## L12 ZnPt3 in Pm-3m, cubic
PW91 results
remark: doubtful
Fermi velocity averaged over the Fermi surface: 4.073 10⁵ m/s

## GaAl2In3Se4Te2, two-dimensional (2D) nanosheet
PBE+SOC results
electron affinity: 3.79 eV